DFT results

DD-PBE0 on HSE06 geometries run on Si-I, interstitial N atom, charge 0, spin 1/2, about Cs symmetry, nucleus: Si with 4 Si at 2.36 to 2.45 Å, 5.66 Å from the atom with the most spin (remark: the isotropic part lacks core polarization) finished: isotropic hyperfine interaction with the ²⁹Si nucleus = -86.4 MHz, anisotropic ²⁹Si hyperfine constant b (A∥ = a + 2b) = -6.29 MHz
HSE06 run on 4H-SiC, pair made of a Si vacancy and N at the C position, 4H polytype, charge -1, spin 1, on the hexagonal site of C and the quasi-cubic site of Si, about Cs symmetry, nucleus: Si with 4 C at 1.82 to 1.92 Å, 3.67 Å from the atom with the most spin (remark: the isotropic part lacks core polarization) finished: isotropic hyperfine interaction with the ²⁹Si nucleus = 11.5 MHz, anisotropic ²⁹Si hyperfine constant b (A∥ = a + 2b) = 0.12 MHz